{"formula": "Si-O bond breaking by acid hydrolysis (H3O⁺, aqueous) in the Si(OH)3-OSi(OH)3 cluster model of SiO2", "case": "6 further explicit waters, etchant at 1 mol/L, associative path", "xc": "ωB97M-V/SMD//B3LYP-D4", "remark": "this method missed its lab check; in ωB97M-V/SMD it lies below a neighboring minimum, so is no barrier from that side; probably too high, as the hydronium must stay beside the bond", "Gibbs free energy change at 25 °C from the separated reactants to transition state 1 (Si-O bond-forming step) [kJ/mol]": 55.1}
{"formula": "the aqueous cleavage of the Ge-N bond of GeF3-NHGe(OH)3 (a cluster model of the oxidised surface of a nitride of Ge) by acid hydrolysis with H3O⁺", "case": "3 further explicit waters, etchant at 1 mol/L, associative path", "xc": "LC-ωPBE-D3(BJ)/SMD//B3LYP-D4", "remark": "this method missed its lab check; in ωB97M-V/SMD it lies below a neighboring minimum, so is no barrier from that side; probably too high, as the hydronium must stay beside the bond", "Gibbs free energy change at 25 °C from the separated reactants to transition state 1 (Ge-O bond-forming step) [kJ/mol]": 34.5, "ΔG‡ for H transfer via TS3 measured from the separated reactants at 25 °C [kJ/mol]": 2.7}
{"formula": "Si–O bond cleavage in Si(OH)3-OGe(OH)3 (a cluster model of SiGe oxide) by H3PO4 and H3O⁺ in aqueous solution", "case": "3 further explicit waters, etchant at 1 mol/L, its parts already together, associative path", "xc": "ωB97M-V/SMD//B3LYP-D4", "remark": "this method missed its lab check; in ωB97M-V/SMD it lies below a neighboring minimum, so is no barrier from that side", "Gibbs free energy change at 25 °C from the separated reactants to transition state 1 (Si-O bond-forming step) [kJ/mol]": 45.6, "free energy at 25 °C of the third activated complex (cleavage of the Si-O bond) with the separated reactants taken as zero [kJ/mol]": 58.0}
{"formula": "Ta-O bond breaking by H3PO4(aq) in Ta2O5 modeled as a TaO(OH)2-OTaO(OH)2 cluster", "case": "1 further explicit water, etchant at 1 mol/L, a path on which the metal first binds the new group", "xc": "PBE0-D3(BJ)/SMD//B3LYP-D4", "remark": "this method missed its lab check; in ωB97M-V/SMD it lies below a neighboring minimum, so is no barrier from that side; includes the metal's uptake of water; the metal may hold too few waters; forms with a further bridge, which can be much lower, were left out", "Gibbs free energy change at 25 °C from the separated reactants to transition state 1 (Ta-O bond-forming step) [kJ/mol]": -39.2}
{"formula": "reaction of water with Ge(OH)3-OSiH3 (SiGe oxide cluster model) that breaks the Ge–O bond in aqueous solution", "case": "4 further explicit waters, in pure water, associative path", "xc": "ωB97M-V/C-PCM//B3LYP-D4", "remark": "this method missed its lab check; in ωB97M-V/SMD it lies below a neighboring minimum, so is no barrier from that side", "Gibbs free energy change at 25 °C from the separated reactants to transition state 1 (Ge-O bond-forming step) [kJ/mol]": 27.0, "free energy at 25 °C of the second activated complex (2 hydrogen transfers) relative to the sum of the individual reactant free energies [kJ/mol]": 60.4, "ΔG‡ for H transfer via TS3 measured from the separated reactants at 25 °C [kJ/mol]": 53.3, "ΔG‡ of TS4 (Ge–O bond scission) measured from the separated reactants at 25 °C [kJ/mol]": 38.6}
{"formula": "reaction of the F⁻ anion with the silicon nitride model compound SiF3-N(SiH3)2 to break the Si–N bond under aqueous conditions", "case": "2 further explicit waters, etchant at 1 mol/L, associative path", "xc": "PBE0-D3(BJ)/SMD//B3LYP-D4", "remark": "this method missed its lab check; no saddle was found, so a constrained structure stands in for it", "Gibbs free energy change at 25 °C from the separated reactants to transition state 1 (Si-F bond-forming step) [kJ/mol]": 34.3}
{"formula": "the aqueous cleavage of the Ga-O bond of Ga(OH)2(H2O)-OGa(OH)2(H2O) (a cluster model of Ga2O3) by NH2OH (by its O)", "case": "3 further explicit waters, etchant at 1 mol/L, a path on which the metal first binds the new group", "xc": "LC-ωPBE-D3(BJ)/SMD//B3LYP-D4", "remark": "this method missed its lab check; includes the metal's uptake of water; the metal may hold too few waters; forms with a further bridge, which can be much lower, were left out", "G(TS1) − G(separated reactants) for Ga–O bond formation with H transfer at 25 °C [kJ/mol]": 11.6, "free energy at 25 °C of the intermediate with the bond unbroken and a new non-aqua ligand on the metal centre, relative to the isolated reactants [kJ/mol]": -14.0, "ΔG of TS2 vs. separated reactants (Ga–O cleavage, 25 °C) [kJ/mol]": 15.3}
{"formula": "the aqueous oxidation of the Si-C bond of Si(OH)F2-CH3 (a cluster model of a low-k organosilicate) by H2O2", "case": "3 further explicit waters, etchant at 1 mol/L, multistep oxidation", "xc": "LC-ωPBE-D3(BJ)/SMD//B3LYP-D4", "remark": "this method missed its lab check; in ωB97M-V/SMD it lies below a neighboring minimum, so is no barrier from that side", "G(TS1) − G(separated reactants) for Si–O bond formation with H transfer at 25 °C [kJ/mol]": 51.6}
{"formula": "Si-Si bond cleavage in SiH2(SiH3)-SiH3 (a cluster model of silicon) by OH⁻ in aqueous solution", "case": "1 further explicit water, etchant at 1 mol/L, associative path", "xc": "DLPNO-CCSD(T)/CBS//B3LYP-D4 plus ωB97M-V/SMD solvation", "remark": "this method missed its lab check; the vibrations don't confirm a saddle; with so few waters the separated reactants lie too high, so the etchant seems too reactive", "Gibbs free energy change at 25 °C from the separated reactants to transition state 1 (Si-O bond-forming step) [kJ/mol]": 38.5}
{"formula": "Si nitride Si-N bond cleavage by HF2⁻ (SiF3-N(SiH3)2 cluster, aqueous phase)", "case": "6 further explicit waters, etchant at 1 mol/L, associative path", "xc": "LC-ωPBE-D3(BJ)/SMD//B3LYP-D4", "remark": "this method missed its lab check; no saddle was found, so a constrained structure stands in for it", "Gibbs free energy change at 25 °C from the separated reactants to transition state 1 (Si-F bond-forming step) [kJ/mol]": 39.0}
{"formula": "aqueous cleavage of the Hf-N bond of Hf(NH2)3-NHHf(NH2)3 (a cluster model of a nitrogen-rich nitride of Hf) by H2O2 (keeping its O-O bond)", "case": "3 further explicit waters, etchant at 1 mol/L, a path on which the metal first binds the new group", "xc": "ωB97M-V/C-PCM//B3LYP-D4", "remark": "this method missed its lab check; in ωB97M-V/SMD it lies below a neighboring minimum, so is no barrier from that side; includes the metal's uptake of water; the metal may hold too few waters; forms with a further bridge, which can be much lower, were left out", "Gibbs free energy change at 25 °C from the separated reactants to transition state 1 (Hf-O bond-forming step) [kJ/mol]": -301.7}
{"formula": "HF2⁻-induced rupture of the Si–Si bond in the model SiGe cluster SiF3-Si(SiH3)2GeH3 in water", "case": "3 further explicit waters, etchant at 1 mol/L, associative path", "xc": "ωB97M-V/SMD//B3LYP-D4", "remark": "this method missed its lab check; no saddle was found, so a constrained structure stands in for it", "Gibbs free energy change at 25 °C from the separated reactants to transition state 1 (Si-F bond-forming step) [kJ/mol]": 21.7}
{"formula": "the aqueous cleavage of the Ge-Ge bond of GeH2(GeH3)-GeH3 (a cluster model of germanium) by OH⁻", "case": "6 further explicit waters, etchant at 1 mol/L, direct path with no adduct", "xc": "r2SCAN-D4/SMD//B3LYP-D4", "remark": "this method missed its lab check; no saddle was found, so a constrained structure stands in for it", "TS1 Gibbs energy minus the sum of the isolated reactant Gibbs energies (Ge-O formation, Ge-Ge scission, T = 25 °C) [kJ/mol]": 99.9}
{"formula": "Si-O bond breaking by H3PO4(aq) in SiO2 modeled as a Si(OH)F2-OSiH3 cluster", "case": "1 further explicit water, etchant at 1 mol/L, associative path", "xc": "r2SCAN-D4/SMD//B3LYP-D4", "remark": "this method missed its lab check; in ωB97M-V/SMD it lies below a neighboring minimum, so is no barrier from that side", "Gibbs free energy change at 25 °C from the separated reactants to transition state 1 (Si-O bond-forming step) [kJ/mol]": 25.7, "free energy of the hydrogen-transfer transition state TS2 with respect to the isolated reactants at 25 °C [kJ/mol]": 42.9}
{"formula": "the aqueous oxidation of the Si-Si bond of Si(SiH3)(OH)2-SiH3 (a cluster model of silicon) by H2O2", "case": "6 further explicit waters, etchant at 1 mol/L, multistep oxidation", "xc": "ωB97M-V/C-PCM//B3LYP-D4", "remark": "this method missed its lab check; in ωB97M-V/SMD it lies below a neighboring minimum, so is no barrier from that side", "G(TS1) − G(separated reactants) for Si–O bond formation with H transfer at 25 °C [kJ/mol]": 71.4}
{"formula": "the aqueous cleavage of the Si-O bond of Si(OH)3-OSi(NH2)3 (a cluster model of silicon oxynitride) by water", "case": "3 further explicit waters, in pure water, associative path", "xc": "LC-ωPBE-D3(BJ)/SMD//B3LYP-D4", "remark": "this method missed its lab check; in ωB97M-V/SMD it lies below a neighboring minimum, so is no barrier from that side", "Gibbs free energy change at 25 °C from the separated reactants to transition state 1 (Si-O bond-forming step) [kJ/mol]": 58.7}